Calculated properties

bare MgO(100), surface Mg atom (bonded to 5 O, and to N of the adsorbate; level with the adsorbate-free surface's top heavy atom) beside intact adsorbed aniline, coverage 0.71 per nm² by r²SCAN+rVV10 → shortest Mg–O bond 2.11 Å, largest bonded Mg–O distance 2.15 Å, substrate–adsorbate bond distance d(Mg–N) 2.34 Å